{"formula": "monoclinic Tm2SmNa3Se6", "sg": "C2/m, No. 12", "xc": "r²SCAN+rVV10", "CBM effective mass [m_e]": 0.50}